DFT results

non-crystalline HfO₂ with 6.7 surface OH groups per square nanometer, methylsilane adsorbed, 1.19 nm² surface unit cell, gas-phase pressure of 10 Pa by transition-state theory on ωB97M-V//r2SCAN+rVV10 (remark: not checked against measurements; one patch of a glass that a learned potential made) → log10 of the equilibrium fractional coverage of the molecular (non-dissociated) precursor state at 250 °C, ignoring its reactions -5.8
α-quartz SiO2(0001) with 9.7 geminal silanols per nm², ordered monolayer of the aminosilane C16H37NSi (O-H* + R-SiMe2(NMe2) → O-SiMe2R* + HNMe2, R = dodecyl), 3.25 molecules per nm², 2 per cell by rev-vdW-DF2 (remark: this kind of calculation missed its lab check) → coating thickness t (highest atom of the surface before coating to highest atom of the monolayer, H ignored) 12.0 Å
RuAl in #221, vacancy-mediated migration of Ni, Al-site substitutional–vacancy pair, vacancy also on the Al site by r2SCAN → Bader charge on Ni in the most stable configuration 0.05 e, m_Ni, lowest-energy state 0.02 μ_B, relaxation volume in the lowest-energy state -3.1 Å³, nearest nickel-ruthenium separation in the lowest-energy state 2.53 Å, nearest nickel-aluminum separation in the lowest-energy state 2.98 Å
InGaZnO₄ quenched into the amorphous state at 3 K ps⁻¹, H atom (neighbours Zn at 1.68 Å (which has 4 O), Ga at 2.11 Å (5 O); nearest O at 2.34 and 2.36 Å) with the most spin in its sphere at interstitial H (charge 0; as H on metal; nearest metals Zn at 1.7 Å, Ga at 2.1 Å, Ga at 2.6 Å, In at 2.9 Å and In at 3.3 Å) by LAK on r2SCAN geometries (remark: a learned potential made the glass; the structure isn't a minimum in HSE06; this form is never the stable one in HSE06) → ¹H isotropic hyperfine coupling constant 788 MHz, principal hyperfine parameter A_ii of ¹H (smallest in magnitude) 785 MHz, principal hyperfine parameter A_ii of ¹H (second largest in magnitude) 787 MHz, ¹H A-tensor principal value (largest by absolute value) 792 MHz
bare Ru(0001) slab, reaction [C5H7O2]* + CoCp(CO)2 → [C5H7O2]Co(C5H5)(CO)* + CO (CoCp(CO)2 = dicarbonyl(cyclopentadienyl)cobalt) at a full inhibitor layer of acetylacetone (enol) (bound by Hacac → C5H7O2* + ½ H2; 2.5 per nm²), 1.57 nm² surface unit cell by optB88-vdW//r2SCAN+rVV10 (remark: not checked against measurements) → E(adsorbed products) − E(separated reactants) 1.22 eV, ΔE_r for non-interacting reactants going to non-interacting products 1.37 eV
2H-MoS2 (P63/mmc) with P on 2.08% of the S sites (7.7×10²⁰ cm⁻³), bulk layered crystal, periodic array of neutral dopants, at the undoped r2SCAN+rVV10 lattice, no spin-orbit coupling by r2SCAN on r2SCAN+rVV10 geometries (remark: not checked against measurements) → number of free holes contributed by each dopant atom 1
adsorbate-free Si(001)-(2×1), reaction PH3(g) → PH2* + H* (dissociative adsorption) at neighbouring atoms of two dimers in one row (bare Si and bare Si), surface cell area 2.36 nm² by r2SCAN+rVV10 (remark: the path was followed in a higher electronic state) → ZPE contribution to the overall reaction energy, from the separated reactants to the product 0.06 eV
a single Ag adatom on Ag(100) by r2SCAN+rVV10 (remark: this method missed its lab check on barriers) → surface migration energy by the hopping mechanism, easiest direction 0.542 eV, exchange diffusion barrier with a surface atom 0.702 eV
the gas-phase dissociation SiEtF → SiEt + F by ωB97M-V//ωB97X-D3(BJ) (remark: not checked against measurements) → BDE at 0 K 6.37 eV
NH₃(ads) → NH₂(ads) + H(ads) on Mo(110) at a PhEt precoverage of 1.1 nm⁻², 1.75 nm² cell, PhEt: ethylbenzene by harmonic transition-state theory on RPBE//rev-vdW-DF2 → log10(k_1/s⁻¹), forward step, T = 200 °C 4.1, log10(k_1/s⁻¹), forward step, T = 300 °C 5.5, log10(k_1/s⁻¹), forward step, T = 400 °C 6.5, log₁₀(k_−1/s⁻¹), reverse step, per site with θ = 1 for each reacting adsorbate, T = 300 °C -0.6
non-crystalline Ta₂O₅ with 4.7 surface OH groups per square nanometer, reaction O-H* + RuO4 → O-RuO3(OH)*, 1.27 nm² surface unit cell, gas-phase pressure of 10 Pa by transition-state theory on optB88-vdW//r2SCAN+rVV10 (remark: r2SCAN+rVV10 missed its lab check on sticking probabilities; a lower path may exist; one patch of a glass that a learned potential made; the slab has a lower form) → activation energy for reaction out of the adsorbed state from the Arrhenius equation at 250 °C 1.36 eV, log10 of the first-order rate constant for reaction of the adsorbed species, in s⁻¹, at 250 °C -2.1, decadic logarithm of the reverse reaction rate constant, k in s⁻¹, at 250 °C 9.9, log₁₀ of the forward reaction rate per surface site (s⁻¹) at 250 °C, back reaction ignored -7.5
interstitial O at the asymmetric 52.2° grain boundary (3 -4 0)/(2 -11 10) (Σ75) in bcc W, site ranked 15 of 117 from the most stable by a learned potential, 0.66 solute atoms per nm² by LAK + Landauer transport (remark: the same calculation in r2SCAN missed its lab check on pure metals' clean boundaries) → solute-induced increase in specific grain boundary resistance -0.038 fΩ m², resistance–area product (RA) 1.97 fΩ m², mean probability of electron backscattering into the (3 -4 0) grain for incidence from that grain 58.3 %, mean probability of electron backscattering into the (2 -11 10) grain for incidence from that grain 58.1 %, area-normalized Landauer conductance 0.2960 ×10¹⁵ S/m²